When the (110) surface of GeSiO4 (space group I41md) (6.5 Å film) is calculated with rigid-ion Morse (force field), the surface energy γ is 1.87 J/m2.
When the ZrTiN2O(010) surface (space group Cc, no. 9) (10.8 Å film) is calculated with MACE-MPA-0 (machine-learned potential), the surface energy γ is 1.27 J/m2.